{"formula": "AlCrSi", "sg": "Fdd2, orthorhombic", "xc": "HSE", "theoretical band gap [eV]": 0.00}
{"formula": "P3Sr", "sg": "C2/m, monoclinic", "xc": "HSE", "theoretical band gap [eV]": 0.96}
{"formula": "CrCs3S2Se2", "sg": "Fmm2, orthorhombic", "xc": "HSE", "theoretical band gap [eV]": 0.97}
{"formula": "Br6NpTl", "sg": "C2/m, monoclinic", "xc": "HSE", "theoretical band gap [eV]": 1.75}
{"formula": "Bi2SrZn2", "sg": "Fmmm, orthorhombic", "xc": "HSE", "theoretical band gap [eV]": 0.00}
{"formula": "Fe2Se3V", "sg": "P21/m, monoclinic", "xc": "HSE", "theoretical band gap [eV]": 0.55}
{"formula": "PtTe12V5", "sg": "Cm, monoclinic", "xc": "HSE", "theoretical band gap [eV]": 0.00}
{"formula": "Na6Nb8O15(PO4)5", "sg": "R32", "xc": "r²SCAN", "theoretical band gap [eV]": 0.09}
{"formula": "Ca2GaBiAs", "sg": "P21/m", "xc": "r²SCAN+rVV10", "theoretical band gap [eV]": 0.00}
{"formula": "ordered PdPtSe0.5S1.5", "sg": "P-4m2, tetragonal", "xc": "r²SCAN", "theoretical band gap [eV]": 0.00}
{"formula": "V2Br5Cl", "sg": "P1", "xc": "r²SCAN+U+rVV10", "theoretical band gap [eV]": 1.35}
{"formula": "Ga2GeTa5", "sg": "I4/mcm, tetragonal", "xc": "r²SCAN", "theoretical band gap [eV]": 0.00}
{"formula": "GaPt2Zr2", "sg": "C2/c, monoclinic", "xc": "r²SCAN", "theoretical band gap [eV]": 0.00}
{"formula": "Br2ILi2Na", "sg": "Cmc21, orthorhombic", "xc": "HSE", "theoretical band gap [eV]": 5.36}
{"formula": "BrDyHI", "sg": "R3m, rhombohedral", "xc": "HSE", "remark": "4f levels left out", "theoretical band gap [eV]": 4.08}
{"formula": "Ru6ZnSi5", "sg": "Immm", "xc": "HSE", "theoretical band gap [eV]": 0.00}
{"formula": "MgCr2F12", "sg": "P-1", "xc": "HSE", "theoretical band gap [eV]": 2.68}
{"formula": "AgMg5Se6", "sg": "C2/m, monoclinic", "xc": "r²SCAN", "theoretical band gap [eV]": 0.00}
{"formula": "C3H5N9", "sg": "P-1, triclinic", "xc": "HSE", "theoretical band gap [eV]": 4.53}
{"formula": "calcium ferrite-type NaO4Ti2", "xc": "HSE", "theoretical band gap [eV]": 0.00}
{"formula": "CsBBr3", "sg": "Pnnm", "xc": "HSE", "theoretical band gap [eV]": 5.32}
{"formula": "INU", "sg": "P4/nmm, tetragonal", "xc": "r²SCAN+rVV10", "theoretical band gap [eV]": 0.00}
{"formula": "CsLiGd2S4", "sg": "Cmcm", "xc": "HSE", "theoretical band gap [eV]": 2.81}
{"formula": "skutterudite cobalt triantimonide", "xc": "HSE", "theoretical band gap [eV]": 0.74, "measured": "band gap 0.04 eV (from Shubnikov-de Haas data, p-type)"}